Computed values

[r2SCAN+U+rVV10] LiTl3Mn2Cl8 in No. 164: average volume per atom = 27.1 Å^3/atom
[r2SCAN shifted to the HSE06 gap] ScNpO3 in Pnma: energy at which direct absorption first reaches 1 per micrometre = 3.19 eV, computed absorption onset relative to the band gap = 0.09 eV, energy at which direct absorption first reaches 10 per micrometre = 3.26 eV, optical absorption coefficient for vertical transitions at a wavelength of 589 nm = 0.00 per μm, ideal PCE at 0.5 μm absorber thickness (direct transitions only) = 2.8 %
[r2SCAN meta-GGA] Re7B3 in No. 186: shear modulus = 155 GPa, elastic modulus (E) = 410 GPa, Poisson's ratio = 0.32, D_calc = 18.6 g/cm³, B = 389 GPa, universal anisotropic index = 0.04 [measured: density = 18.63 g/cm³ (hexagonal, theoretical density), bulk modulus = 390 GPa (high-pressure X-ray diffraction)]
[r2SCAN+U] BaCu4TiO(PO4)4 in P4212: Cu NQCC (absolute value) = 68.9 MHz, highest ν_NQR(Cu) = 34.5 MHz, zz component of the Ti electric-field-gradient tensor in its principal axis system = 0.075 ×10²¹ V/m², electric field gradient asymmetry η at the titanium nucleus = 0.00, Ti NQCC (absolute value) = 0.447 MHz, highest ν_NQR(Ti) = 0.096 MHz
[r2SCAN+rVV10] K2NaTlCl6 in No. 14: average volume per atom = 26.9 Å^3/atom
[r2SCAN+U] Ag2CuFeO4 in No. 10: pressure coefficient of the band gap dE_g/dP = -4.8 meV/GPa, computed V(dE_g/dV) = 0.69 eV, computed direct-gap volume deformation potential a_V = 0.54 eV, logarithmic volume derivative of the magnetic moment = 0.08, B = 143 GPa
[r2SCAN+rVV10] Rb6GeBr8 in No. 148: shortest Ge–Br bond length = 2.84 Å, shortest Rb–Br bond length = 3.39 Å
[r2SCAN meta-GGA] Na4VO4(OH) in No. 62: computed band gap = 4.39 eV
[r2SCAN meta-GGA] SrAg5 in No. 191: zz component of the Sr electric-field-gradient tensor in its principal axis system = 4.66 ×10²¹ V/m², electric field gradient asymmetry η at the strontium nucleus = 0.00, Sr NQCC (absolute value) = 34.3 MHz, highest ν_NQR(Sr) = 5.72 MHz
[r2SCAN+rVV10] NaRuCl6 in No. 166: shortest Ru–Cl bond length = 2.30 Å, shortest Na–Cl bond length = 2.92 Å
[HSE06 hybrid DFT] KYbBr3 in No. 8: computed band gap = 2.53 eV
[HSE06 hybrid DFT] PON3H6 in No. 14: computed band gap = 6.53 eV